Simulation summary

Q: What does PBEsol give for Mo on the Zr site (Mo<sub>Zr</sub>) in Al1 V3 Zr2 in R-3m (25% Mo)?
A: The DOS within ~0.4 eV of E<sub>F</sub> is 1.289 states/eV per atom.

Task: estimate the PBEsol result for a neutral Si vacancy (V<sub>Si</sub>) in Hf1 Mo1 Si1 in Pnma (24-atom cell).
Answer: DOS within ~0.4 eV of E<sub>F</sub> 0.515 states/eV per atom

Q: What does PBEsol give for Mo substituting for W in Nb4W2RuCu in R-3m (1 in 8)?
A: The DOS within ~0.4 eV of E<sub>F</sub> is 0.604 states/eV per atom.

Task: estimate the HSE06 result for ordered Sn<sub>0.4</sub>Si<sub>0.6</sub> in Cm (remark: doubtful: the average over energy may be far from the value at the Fermi level itself, and can even change the other way).
Answer: DOS within ~0.4 eV of E<sub>F</sub> 0.028 states/eV per atom

Q: What does HSE06 give for Cu1 Fe2 Rh3 in P-3m1?
A: The DOS within ~0.4 eV of E<sub>F</sub> is 0.370 states/eV per atom, the spin polarisation of the electronic states near the Fermi level is -50.83 % and the highest spin moment of any atom is 3.634 Bohr magnetons.

Q: What does PBEsol give for Ca3 Cu2 Sb4 Zn2 in P-3m1 (remark: doubtful: the average over energy may be far from the value at the Fermi level itself, and can even change the other way)?
A: The DOS within ~0.4 eV of E<sub>F</sub> is 0.143 states/eV per atom.

Task: estimate the r²SCAN result for the neutral Xe interstitial (Xe<sub>i</sub>) in Ge3 Y5 in P6<sub>3</sub>/mcm (32-atom cell).
Answer: DOS within ~0.4 eV of E<sub>F</sub> 0.604 states/eV per atom

Task: estimate the PBEsol result for a neutral Al antisite on the Ru site (Al<sub>Ru</sub>) (site 2 of 2) in Al3 Co1 Ru2 in P4/nmm (24-atom cell).
Answer: DOS within ~0.4 eV of E<sub>F</sub> 0.397 states/eV per atom